formula; space group; method; magnitude of the Np spin magnetic moment with spin-orbit coupling [μ_B]; net spin moment μS from a spin-orbit calculation [μB per formula unit]
SrAg₂NpBr₈; P1̄; r2SCAN+rVV10; 2.83; 2.88